First-principles data

formula & symmetry & experiment & method & remark & formation energy [eV/atom] \\
\hline
Cs$_{2}$HgF$_{5}$ & #123 & - & LDA & - & -2.35 \\
MgCuTeF & #129 & - & SCAN+rVV10 & - & -1.49 \\
RbAu3S2 & P-3m1 & - & r2SCAN & - & -0.54 \\
CuAsTe & Pmn21 & - & SevenNet-0 (machine-learned potential) & - & 0.00 \\
LaPtCuGa & #160 & - & PBEsol & - & -0.66 \\
Cs$_{2}$PtF$_{2}$Br$_{2}$ & #25 & - & HSE06 & - & -1.80 \\
aluminum arsenate & #227 & AlAsO4 (P3121): formation enthalpy -1431.1 kJ/mol (298.15 K) & PBEsol & - & -1.77 \\
Mg$_{2}$ZnCd$_{3}$Se$_{4}$Te$_{2}$ & #8 & - & PET-OMAD-S (machine-learned potential) & - & -0.65 \\
Na$_{4}$H$_{4}$TeS$_{3}$ & #8 & - & PBEsol & - & -0.49 \\
V$_{4}$GaGeC$_{2}$ & #187 & - & r2SCAN & - & -0.59 \\
Ag2Cd2In2TeSe5 & P1 & - & mBEEF & doubtful: it includes the strain energy of another functional's geometry & -0.51 \\
Ge$_{3}$Se$_{2}$S & #2 & - & r²SCAN+rVV10 & - & -0.27 \\
AgCuCdSnSeS$_{3}$ & #1 & - & PET-OMat-S (machine-learned potential) & - & -0.37 \\
Ti3MnFe2 & P4/mmm & - & WC & doubtful: it includes the strain energy of another functional's geometry & -0.42 \\
Sn6SiS2O6 & R3m & - & r²SCAN+rVV10 & - & -1.40 \\
LaAg$_{3}$Si & #107 & - & PET-OMat-S (machine-learned potential) & - & -0.29 \\
MgZr2Si & P4/mmm & - & PBEsol & - & -0.32 \\
Pt$_{2}$Rh$_{3}$Au$_{4}$ & #42 & - & HSE06 & doubtful & 0.09 \\
MoRh & #11 & - & r2SCAN & - & -0.19 \\
Li$_{4}$NI & #129 & - & rVV10 & - & -0.58 \\
BaPt$_{4}$In & #216 & - & HSE06 & - & -0.64 \\
Sr$_{2}$Zn$_{2}$In$_{2}$GaSn$_{3}$ & #5 & - & r2SCAN & - & -0.37 \\
SnO2 & Pbca & SnO2 (cassiterite, P42/mnm): formation enthalpy -577.63 kJ/mol (298 K) & MACE-MPA-0 (machine-learned potential) & - & -1.70 \\
Hg4SSe2Te & Cmmm & - & SevenNet-l3i5 (machine-learned potential) & - & -0.02 \\
CaZn$_{2}$Si & #166 & - & PET-MAD-S 1.6 (machine-learned potential) & - & -0.20 \\
TiSi4C5 & R3m & - & LDA & doubtful: it includes the strain energy of another functional's geometry & -0.17 \\
Ag$_{2}$CaPbCl$_{6}$ & #146 & - & HSE06 & doubtful: it includes the strain energy of another functional's geometry & -1.37 \\
SrGaP & #129 & - & OFR2 & doubtful: it includes the strain energy of another functional's geometry & -0.74 \\
PtZnAg$_{2}$ & #99 & - & HSE06 & doubtful: it includes the strain energy of another functional's geometry & -0.24 \\
YCo$_{2}$Si$_{2}$ & #139 & - & PET-OMat-S (machine-learned potential) & - & -0.83 \\
Rh$_{3}$CuAl$_{2}$ & #123 & - & MACE-MPA-0 (machine-learned potential) & - & -0.75 \\
ZrAuAl & #216 & - & LDA & - & -0.65 \\